KCrUO6 (P21/c, #14)
functional: r2SCAN+U
energy offset ΔE to the next same-spin valence band: 0.20 eV

LaGdZn2As2O2 (P4mm, #99)
functional: r2SCAN
energy offset ΔE to the next same-spin valence band: 0.00 eV

PtRu2O6 (P-3m1, #164)
functional: r2SCAN
energy offset ΔE to the next same-spin valence band: 0.03 eV

Tl3Ac2UTe6 (C2/m, #12)
functional: r2SCAN+rVV10
energy offset ΔE to the next same-spin valence band: 0.00 eV

BaDy2NiO5 (Immm, #71)
functional: r2SCAN+U
energy offset ΔE to the next same-spin valence band: 0.35 eV

CmSeCl (Pnma, #62)
functional: r2SCAN
energy offset ΔE to the next same-spin valence band: 0.17 eV

GdPS (Pnma, #62)
functional: r2SCAN
energy offset ΔE to the next same-spin valence band: 0.00 eV

Na2SbF6 (P42/mnm, #136)
functional: r2SCAN
energy offset ΔE to the next same-spin valence band: 0.00 eV

CeZrF7 (P21, #4)
functional: r2SCAN+U
energy offset ΔE to the next same-spin valence band: 0.00 eV

Sr3CoTa2O9 (P-3m1, #164)
functional: r2SCAN+U
energy offset ΔE to the next same-spin valence band: 0.05 eV

Li3La2CeS6 (C2/m)
functional: r2SCAN
energy offset ΔE to the next same-spin valence band: 1.89 eV
energy spacing ΔE between the α- and β-spin valence-band tops: 1.86 eV

C4H16Cl2N8NiS4 (I4, #79)
functional: r2SCAN+rVV10
energy offset ΔE to the next same-spin valence band: 0.51 eV

perovskite YFeO3
functional: r2SCAN+U
energy offset ΔE to the next same-spin valence band: 0.00 eV

C10H24Cl3CuN (P-1)
functional: r2SCAN+rVV10
energy offset ΔE to the next same-spin valence band: 0.14 eV
energy spacing ΔE between the α- and β-spin valence-band tops: 0.55 eV

KTl2UI6 (R3, #146)
functional: r2SCAN+U
energy offset ΔE to the next same-spin valence band: 0.00 eV
energy spacing ΔE between the α- and β-spin valence-band tops: 1.12 eV

RbCuSbCl6 (P1, #1)
functional: r2SCAN+rVV10
energy offset ΔE to the next same-spin valence band: 0.08 eV

PaUTi2O8 (P1, #1)
functional: r2SCAN+U
energy offset ΔE to the next same-spin valence band: 0.48 eV

K14Fe4O13 (P21/c, #14)
functional: r2SCAN+U
energy offset ΔE to the next same-spin valence band: 0.00 eV

Mg2CrWO6 (P1, #1)
functional: r2SCAN+U
energy offset ΔE to the next same-spin valence band: 1.24 eV

ScP2O7 (P21, #4)
functional: r2SCAN
energy offset ΔE to the next same-spin valence band: 0.00 eV
energy spacing ΔE between the α- and β-spin valence-band tops: 0.44 eV

Rb2RuI2Cl4 (C2/m)
functional: r2SCAN+rVV10
energy offset ΔE to the next same-spin valence band: 0.38 eV

NaGdOSe (I-4m2)
functional: r2SCAN
energy offset ΔE to the next same-spin valence band: 0.39 eV

CsGd2CuS4 (Cmcm, #63)
functional: r2SCAN+rVV10
energy offset ΔE to the next same-spin valence band: 0.00 eV

CoV2Se4 (C2/m, #12)
functional: r2SCAN
energy offset ΔE to the next same-spin valence band: 0.10 eV